Calculated properties

## Lu₂Pt₃Si₅ (Ibam)
r2SCAN results
magnetic moment: 0.00 Bohr magnetons per atom

## zircon-type ytterbium orthoarsenate
r2SCAN results
magnetic moment: 0.00 Bohr magnetons per atom

## MoRh₂B₂ (Cc)
r2SCAN results
magnetic moment: 0.00 Bohr magnetons per atom

## HgPdO2 (C2/m)
HSE06 results
magnetic moment: 0.00 Bohr magnetons per atom

## La₃Zr₂N₅I₂ (I4/mmm)
r2SCAN results
magnetic moment: 0.00 Bohr magnetons per atom

## Li2V3O7 (C2/m)
r2SCAN+U results
magnetic moment: 0.00 Bohr magnetons per atom

## YBC (Cmcm)
rev-vdW-DF2 results
magnetic moment: 0.00 Bohr magnetons per atom

## La₅PbBi₂ (Ama2)
r2SCAN results
magnetic moment: 0.31 Bohr magnetons per atom

## ScMnGe (P6̄2m)
r2SCAN results
magnetic moment: 0.00 Bohr magnetons per atom

## NaTaO₂ (R3m)
r2SCAN results
magnetic moment: 0.00 Bohr magnetons per atom

## LuRe₂CP (Cmcm)
r2SCAN results
magnetic moment: 0.00 Bohr magnetons per atom

## Li2ZnH4 (Fd-3m)
PBE results
magnetic moment: 0.00 Bohr magnetons per atom

## PdTe2 (P-3m1)
r2SCAN+rVV10 results
magnetic moment: 0.00 Bohr magnetons per atom

## NaAuSb (Pmmn)
r2SCAN results
magnetic moment: 0.00 Bohr magnetons per atom

## Mn₂Rh₄PtAlB₂ (Pmc2₁)
r2SCAN results
magnetic moment: 0.00 Bohr magnetons per atom

## (Cl₂O)(Cl₂)₂·H₂O (P2₁)
r2SCAN+D4 results
magnetic moment: 0.00 Bohr magnetons per atom

## Heusler Rh₂ZrSn
r2SCAN results
magnetic moment: 0.00 Bohr magnetons per atom

## Na₅Mn₆Sb₄P₂ (I4/mmm)
PBE results
magnetic moment: 0.00 Bohr magnetons per atom

## MnClF₂ (P4/mmm)
r2SCAN+rVV10 results
magnetic moment: 1.00 Bohr magnetons per atom

## Ti₃InN (Cmcm)
r2SCAN results
magnetic moment: 0.00 Bohr magnetons per atom

## Rb₂CrI₄ (P2₁/c)
r2SCAN+rVV10 results
magnetic moment: 0.00 Bohr magnetons per atom

## Pd₁₂Te₅ (I4/m)
r2SCAN results
magnetic moment: 0.00 Bohr magnetons per atom

## HfIrSn (P6̄2m)
PBE results
magnetic moment: 0.00 Bohr magnetons per atom

## AcPtSb (P6₃mc)
r2SCAN+rVV10 results
magnetic moment: 0.00 Bohr magnetons per atom

## Li₂FeO₃ (R3)
r2SCAN+U results
magnetic moment: 0.00 Bohr magnetons per atom

## CsUTeSe (R3̄m)
PBE results
magnetic moment: 0.75 Bohr magnetons per atom

## TmIr₂B (P6₂22)
PBE results
remark: 4f moments left out
magnetic moment: 0.00 Bohr magnetons per atom

## BaRu₂O₅F₂ (C2)
r2SCAN results
magnetic moment: 0.00 Bohr magnetons per atom

## ScCuGe (P6₃mc)
r2SCAN results
magnetic moment: 0.00 Bohr magnetons per atom

## NaInSi2O6 (C2/c)
PBE results
magnetic moment: 0.00 Bohr magnetons per atom

## LaYNi₄ (F4̄3m)
PBEsol results
magnetic moment: 0.00 Bohr magnetons per atom

## Ta₂Co₂In (P4/mbm)
r2SCAN results
magnetic moment: 0.00 Bohr magnetons per atom